Task: estimate the HSE result for a F dopant on a N site adjacent to a Zn dopant on a Ga site (F$_{N}$–Zn$_{Ga}$) in hexagonal GaN (charge 0, spin 1/2, about C1 symmetry, nucleus: N with 4 Ga at 1.94 to 1.96 Å, 1.96 Å from the atom with the most spin, the lower in isotropic coupling's size of 2 such) (remark: this charge is never the stable one).
Answer: nitrogen-14 hyperfine interaction tensor eigenvalue closest to zero 23.5 MHz, ¹⁴N HFC principal value A$_{ii}$ (second largest in magnitude) 23.5 MHz, principal ¹⁴N hyperfine coupling constant of largest magnitude 31.3 MHz and core polarisation term of the ¹⁴N isotropic HFCC -2.09 MHz

Q: What does RPBE//rev-vdW-DF2 give for SiH$_4$ on Co/Si-terminated CoSi(100) + 3.2 Me-amd/nm² precoverage (1.56 nm² cell, Me-amd: N,N'-dimethylacetamidinate) (remark: the same calculation in rev-vdW-DF2 missed its lab check on clean surfaces; it may split as it lands; the layer has a lower arrangement that the search missed; the clean surface's cell may differ in width)?
A: The change in adsorbate binding energy from the clean surface (positive = weakened, negative = strengthened) is 0.77 eV.

Task: estimate the r2SCAN+rVV10 result for the reaction NiBr* + Cl* → NiClBr(g) at the added Ni atom (originally bonded to 4 Cl) on NiCl$_2$(10$\bar{1}$4) carrying one additional NiCl$_2$ formula unit (cell area 1.44 nm²) (remark: not checked against measurements).
Answer: ΔE$_{des}$ of the etch product 1.51 eV

Task: estimate the rev-vdW-DF2 result for atomic Cl adsorbed on Al-terminated Al3Ta(110) precovered with 9.3 C per nm² (1.4 nm² cell) (remark: this method missed its lab check on clean surfaces; the surface itself rearranges; the layer rearranges into a lower form than its reference; the layer has a lower arrangement that the search missed; the search may have missed a lower arrangement of the layer; may include a further rebuilding of the surface).
Answer: adsorption energy E$_{ads}$ (negative = bound) -4.66 eV

Q: What does r2SCAN on r2SCAN+rVV10 geometries give for one N2 molecule in SnO$_2$ in the amorphous state (lowest-energy site in one cell, centered 1.88 Å from the nearest atom of the pristine glass, shortest contact N–O 2.39 Å) (remark: not checked against measurements; a learned potential made the glass; for the intact gas, which may also react with the glass)?
A: The E$_{sol}$ (vs. free gas, < 0 if bound) is 2.57 eV.

Task: estimate the HSE06 on r2SCAN geometries result for an O atom (neighbours Ga at 1.86 Å (which has 4 O), Ga at 1.98 Å (5 O), Ga at 2.00 Å (4 O), Ga at 2.14 Å (4 O); 3.1 Å from the defect) at an O vacancy (charge +1; the missing O was bonded to 2 Ga and 1 Zn; nearest metals Ga at 1.7 Å, Zn at 2.3 Å, Ga at 3.1 Å, Ga at 3.3 Å and Ga at 3.4 Å) in amorphous ternary oxide containing gallium and zinc in a mole ratio of 2 to 1 (remark: not checked against measurements; a learned potential made the glass; it may ionize in a larger cell; this form is never the stable one in HSE06).
Answer: ¹⁷O a$_{iso}$ -73.0 MHz, smallest-magnitude principal value of the ¹⁷O hyperfine tensor -64.1 MHz, intermediate-magnitude principal value of the ¹⁷O hyperfine tensor -64.2 MHz and oxygen-17 principal hyperfine parameter A of largest magnitude -90.7 MHz

Q: What does B2GP-PLYP-D3(BJ)//ωB97X-D3(BJ) give for the gas-phase ion-pair formation e⁻ + YCl2(NMe2) → YCl2⁻ + NMe2⁺ (rearranged) + e⁻ (remark: not checked against measurements)?
A: The thermodynamic threshold (T = 0 K) is 8.00 eV.

Q: What does r²SCAN give for an O atom (bonded to 2 In and 2 Zn; 3.91 Å from the defect) at interstitial H (charge +1; as a hydroxyl; nearest metals Zn at 2.4 Å, In at 2.5 Å, Zn at 2.7 Å, In at 2.8 Å and Ga at 2.8 Å) in amorphous In-Ga-Zn oxide (In:Ga:Zn = 3:1:2) (remark: such values missed their lab check; a learned potential made the glass)?
A: The oxygen-17 quadrupolar coupling C_Q is 1.48 MHz and the asymmetry parameter η of the electric field gradient tensor is 0.15.

Task: estimate the PBEsol on r2SCAN geometries result for an extra Al atom in amorphous Y2Si2O7 (charge +3, mean over cells) (remark: not checked against measurements; a learned potential made the glass; a lower path may be missing).
Answer: energy barrier to migrate 10 Å from the most stable site 3.19 eV

Task: estimate the r2SCAN+rVV10 result for the reaction O-InMe2* + glycol → O-InMe(OCH2CH2OH)* + CH4 (co-reactant's ligand exchange; following O-H* + InMe3 → O-InMe2* + CH4; the grafted In is bonded to one O and one OH of the surface) on OH-terminated α-cristobalite SiO$_2$(101) with 4.9 OH nm⁻² as single silanols (simulation cell of area 1.63 nm²).
Answer: TS bond length of the new In-O bond 2.35 Å, TS bond length of the new H-O bond 1.53 Å, TS bond length of the new H-C bond 1.37 Å, interatomic O-H distance at the TS for the shorter of two bonds that break 1.00 Å, interatomic O-H distance at the TS for the longer of two bonds that break 1.28 Å and saddle-point distance R(In···C) of the bond broken in the reaction 2.37 Å

Q: What does r2SCAN molecular dynamics give for one impact of a neutral 25 eV Kr atom on bare Ru(0001) (incident along the normal, on a line that passes 0.77 Å from Ru at the top and 1.30 Å from Ru 2.0 Å below the top, slab at 0 K, depths below the host's highest atom, negative above it) (remark: one trajectory, not a mean)?
A: The E$_{kin}$ of the slab at 219.3 fs is 7.35 eV and the E$_{kin}$ of the slab at 556.2 fs is 5.87 eV.

Q: What does PBEsol on HSE06 geometries give for F on O's site next to interstitial H in cubic Y2O3 (Ia-3) (charge -1, spin 1/2, about C1 symmetry, nucleus: O with 4 Y at 2.22 to 2.30 Å, 4.05 Å from the atom with the most spin) (remark: the sign means little, as η is near 1)?
A: The ¹⁷O C$_Q$ is 0.85 MHz.

Task: estimate the DD-PBE0 result for F interstitial in amorphous InGaZnO$_4$ (site where it relaxes to a fluoride ion in the -1 charge state, F coordinated to two Zn (2.01, 2.10 Å) and one In (2.27 Å), Fermi level at the CBM, referenced to ½F$_2$) (remark: a learned potential made the glass; not checked against measurements; one site in one model; includes a lasting rearrangement of the glass).
Answer: E$_{form}$, charge state -1 -3.55 eV

Q: What does LDA on r2SCAN+rVV10 geometries give for a free-standing (011) film of 6 cation layers cut from polar orthorhombic (Pca21) HfO2 (polar axis c, with 1 × (F⁻ added on the positive face and O replaced by F on the negative face) per 37 Å² cell) (remark: not checked against measurements; the bare film is only metastable)?
A: The ΔE$_{rxn}$ per surface charge pair for bare slab + HF → modified slab + H$_2$O is -4.396 eV.

Q: What does HSE give for a B dopant on an Al site (B$_{Al}$) in w-AlN?
A: The d$_{NN}$(B–N) at q = +1 is 1.53 Å and the displacement of B from the lattice site in charge state +1 is 0.48 Å.

Task: estimate the rev-vdW-DF2 result for the band of the O-H stretch of OH bonded to two Al (one mode per cell) at the reacting site after the step O-H* + (O)2HfCl2* → (O)3HfCl* + HCl (earlier: HfCl4 binds at O-H and loses Cl as HCl, then the grafted group loses Cl as HCl to another O-H) on hydroxylated α-Al2O3(0001), with 15.3 bridging OH per nm² (1.4 nm² cell) (remark: such values missed their lab check in r2SCAN+rVV10; the product may have lower forms).
Answer: harmonic normal-mode frequency 3695 1/cm

Q: What does PBEsol on HSE06 geometries give for Au on a lattice site adjacent to an interstitial Mn atom (Au$_{Si}$–Mn$_{i}$) in diamond cubic Si (Fd$\bar{3}$m, #227) (charge +1, spin 3/2, about C3v symmetry, nucleus: Mn with 9 Si at 2.51 to 2.77 Å and 1 Au at 2.57 Å, part of the defect and with the most spin) (remark: transition-metal guests' couplings missed their lab check; may be spin-contaminated; sensitive to the k-mesh; the orbital term is left out, and may be large)?
A: The isotropic ⁵⁵Mn HFC a$_{iso}$ is -23.0 MHz and the A$_{aniso}$(⁵⁵Mn) (A∥ = A$_{iso}$ + 2A_aniso) is -10.3 MHz.

Task: estimate the rev-vdW-DF2 result for Cl adatom on Rh(111) precovered with 9.9 AlCl per nm² (A = 1.01 nm²) (remark: the layer rearranges into a higher form than its reference, and a lower one may exist).
Answer: minimum adsorbate–surface Cl–Rh distance 2.41 Å

Q: What does r²SCAN give for a F dopant on an O site adjacent to a Ta dopant on a Hf site (F$_{O}$–Ta$_{Hf}$) in ZrHfO$_4$ (Pc, #7) (ordered alloy, ground-state structure in each charge state) (remark: the pair may not be bound; the supercell may bias an open shell's anisotropy; not checked against measurements)?
A: The lowest principal value of the elastic dipole tensor for q = +1, E$_F$ = E$_{VBM}$ (positive = expansive) is -5.4 eV, the middle of the three eigenvalues of the elastic dipole P, charge state q = +1, Fermi level pinned at the VBM, P > 0 for expansion is 0.2 eV and the highest elastic dipole principal value for the defect with charge +1, Fermi level at the top of the valence band (expansion positive) is 1.0 eV.

Q: What does r2SCAN+rVV10 give for Ge-doped polar orthorhombic Hf$_{0.25}$Zr$_{0.75}$O$_2$ (Pca2₁) with Ge on 3.12% of cation sites (zero stress, single Zr$_{24}$Hf$_7$GeO$_{64}$ SQS, lowest-energy unconstrained switching path found, 32 f.u. reversed)?
A: The transition-state volume per cation is 33.76 Å^3 and the calculated band gap (at the transition state) is 4.64 eV.

Q: What does r²SCAN give for an interstitial He atom (He$_{i}$) in Ta (Im$\bar{3}$m, #229) (most favorable position, He 4-fold coordinated by Ta)?
A: The minimum He-Ta distance is 2.02 Å and the He offset from the nearest ideal Ta position is 1.85 Å.

Task: estimate the r²SCAN result for Ti-segregated W(001)/TiN(001) coincidence interface (lowest-energy site, one solute atom per 0.80 nm², 8:9 surface unit cell match, twist angle 45°, TiN strain -0.2% and -0.2%) (remark: an idealized interface, with no sites tried inside the TiN).
Answer: distance from the Ti solute to the nearest N atom 2.39 Å, shortest Ti-Ti distance from the solute 2.57 Å, distance from the Ti solute to the nearest W atom 2.75 Å, q$_{Bader}$ of the Ti solute 1.15 e, atomic magnetic moment of the Ti solute, Hirshfeld partitioning 0.00 μ_B and Ti solute Voronoi volume 15.7 Å^3

Task: estimate the rev-vdW-DF2 result for the transition state for diffusion of B into the Si/Ti-terminated Ti5Si3(0001) surface (2.1 B atoms/nm², between its most stable site up to 2.15 Å deep and that 2.15 to 4.3 Å deep).
Answer: Δz of B from the topmost clean-surface atoms (positive outward) -2.61 Å, r(B–nearest Ti) 2.08 Å and net charge on boron (Bader partitioning) -1.23 e

Task: estimate the harmonic transition-state theory on rev-vdW-DF2 result for the reaction Mo(CH2CHCH2)Cp(CO)2* → Mo(CH2CHCH2)(CO)2* + (Cp)* on Mo(321) (remark: this method missed its lab check on barriers).
Answer: log10 of the reverse reaction rate per site in s⁻¹ at unit coverages and 300 °C -4.0

Task: estimate the r²SCAN result for a Zn atom (neighbours O at 1.94, 1.94, 1.96 and 2.06 Å; nearest metal Ga at 2.91 Å; 4.58 Å from the defect) at an O vacancy holding one H (charge 0; as H on metal; the missing O was bonded to 1 Ga and 3 Zn; nearest metals Zn at 1.9 Å, Zn at 2.1 Å, Ga at 2.1 Å, Zn at 3.0 Å and Ga at 3.3 Å) in amorphous ternary oxide containing gallium and zinc in a mole ratio of 1 to 1 (remark: a learned potential made the glass; the structure isn't a minimum in HSE06; it may ionize in a larger cell; this form is never the stable one in HSE06).
Answer: local s spin magnetization inside the PAW sphere 0.008 electrons, on-site p spin magnetisation within the PAW radius 0.002 electrons and on-site d spin population (PAW sphere) 0.001 electrons

Q: What does r2SCAN+rVV10//rev-vdW-DF2 give for the Al(CH3)2Cl + RuCl4 → Al(CH3)2Cl2 + RuCl3 reaction with all species adsorbed on Al/Ru-terminated RuAl(110) (remark: this method puts whole depositions too far uphill; a bond is so stretched that an adsorbate may be little more than its pieces; the slab's lower magnetic state isn't used)?
A: The energy change of the surface reaction, each species adsorbed on its own is 0.71 eV.

Q: What does r²SCAN give for a Ti dopant on a Ga site adjacent to a Zn dopant on a Ga site (Ti$_{Ga}$–Zn$_{Ga}$) in β-Ga$_2$O$_3$ (defect charge 0, Ga site with CN = 6, host d(Ga–O) = 1.94–2.07 Å)?
A: The net atomic charge from Bader analysis for one O atom 1.3 Å from the center of the defect is -1.20 e, the net atomic charge from Bader analysis for one O atom 1.5 Å from the center of the defect is -1.28 e, the q$_{Bader}$(O) averaged over 3 atoms 2.5 Å from the defect center is -1.29 e, the net atomic charge from Bader analysis for one O atom 2.6 Å from the center of the defect is -1.30 e, the net atomic charge from Bader analysis for one Ga atom 2.7 Å from the center of the defect is 2.00 e and the q$_{Bader}$(O) averaged over 2 atoms 3.3 Å from the defect center is -1.27 e.

Q: What does r²SCAN give for a Hf atom (bonded to 6 O at 2.05 to 2.43 Å and 1 N at 2.09 Å; bonded to the added N; 2.8 Å into the orthorhombic Hf0.5Zr0.5O2 from the electrode's outer plane that the polarization points towards) at N on O's site (1.5 Å outside the electrode's outer plane that the polarization points towards) in a stack of orthorhombic Hf$_{0.5}$Zr$_{0.5}$O$_2$ capacitor with TiN(111) electrodes and an excess of 5.6 oxygen atoms per nm² (remark: one small model of the interface; the oxide has a head-to-head domain wall)?
A: The Hf Bader charge (ground state) is 2.60 e and the on-site electron population difference, core-hole state minus ground state, in bands within ~1 eV of E$_F$ is 0.54.

Task: estimate the DFT-LDA result for layered hexagonal (held flat) GaN with Be on 16.7% of the cation sites and Ti on 16.7% of the cation sites (stress-free, one quasi-random Ga32Be8Ti8N48 cell) (remark: not checked against measurements).
Answer: ΔE relative to wurtzite 298.4 meV per formula unit

Q: What does PBEsol on HSE06 geometries give for C on Si's site next to interstitial C in 4H-SiC (P63mc) (4H polytype, charge -1, spin 1/2, on the quasi-cubic site of Si, about Cs symmetry, nucleus: Si with 4 C at 1.88 Å, 2.72 Å from the atom with the most spin, mean of 2 alike) (remark: the isotropic part lacks core polarization)?
A: The Fermi-contact hyperfine coupling a for silicon-29 is -60.8 MHz and the anisotropic HF interaction constant b for ²⁹Si (defined by A∥ = a + 2b) is -3.31 MHz.

Task: estimate the RPBE//rev-vdW-DF2 result for CH3N(CH3)CH2C(CH3)O adsorbed on Al-terminated Ni2Al3(10-11) (remark: the same calculation in rev-vdW-DF2 missed its lab check on binding energies).
Answer: adsorption Gibbs free energy ΔG$_{ads}$(T, p) at T = 200 °C and p = 10 Pa, harmonic approximation -0.11 eV, adsorption Gibbs free energy ΔG$_{ads}$(T, p) at T = 300 °C and p = 10 Pa, harmonic approximation 0.22 eV and adsorption Gibbs free energy ΔG$_{ads}$(T, p) at T = 400 °C and p = 10 Pa, harmonic approximation 0.55 eV

Q: What does HSE06-D3(BJ)//r2SCAN+rVV10 give for the reaction O-H* + Sn(NMe2)4 → O-Sn(NMe2)3* + HNMe2 (first ligand exchange) on hydroxylated monoclinic ZrO2(-111), with 4.5 bridging OH per nm² (1.33 nm² cell) (remark: not checked against measurements)?
A: The overall reaction energy ΔE (isolated reactants → isolated products) is -2.09 eV, the E$_{rxn}$ at the preferred site among those considered (non-interacting reactants to non-interacting products) is -2.98 eV, the ΔE (separated reactants → adsorbed products, before desorption) is -2.49 eV and the desorption energy E$_{des}$ of the gaseous product is 0.41 eV.